DFT results

amorphous SiO2 with 4.1 Si-CH3 per nm², MoCl5 adsorbed, 1.45 nm² cell, gas at 10 Pa by transition-state theory on rev-vdW-DF2//r2SCAN+rVV10 (remark: not checked against measurements; one patch of a glass that a learned potential made; the slab may have a lower form) => log10 of the equilibrium fractional coverage by the intact molecule, ignoring reactions (250 °C) -9.1